DFT results

Formula	Space group	Case	Functional	Result	measured
Sc<sub>2</sub>FePt	#225	-	r2SCAN meta-GGA	a 6.385 Å	-
Sc2Te3	C2/m	-	HSE06 hybrid DFT	a 7.152 Å; b lattice parameter 12.38 Å; c 7.199 Å; crystallographic density D<sub>x</sub> 5.226 g cm⁻³; average nearest-neighbor distance 2.908 Å; interaxial angle β in the conventional cell 109.5 °	Sc2Te3 (phase not stated): density 5.29 g/cm³
IrO2	P42/mnm	Y substituting for Ir, 1 in 8	r2SCAN meta-GGA	a 4.562 Å; c 3.197 Å; ⟨d<sub>NN</sub>⟩ (dopant site, 6-fold coordination) 2.153 Å; volume change per atom 4.497 %	-
FeCo<sub>4</sub>Ni	#156	-	r2SCAN meta-GGA	a 2.470 Å; c 12.33 Å; crystallographic density D<sub>x</sub> 8.927 g cm⁻³; average nearest-neighbor distance 2.467 Å; minimum distance between any two atoms 2.464 Å	-